Calculated properties

Compound	Space group	Method	Result
C6H6N2O4	Pc	r²SCAN+rVV10	formation energy from the elements -0.55 eV per atom
Ca2Pd4Zn3	Cmce	r2SCAN	hyperbolic bandwidth 0.00 eV; mean imaginary part of the interband dielectric function from 800 to 2500 nm 49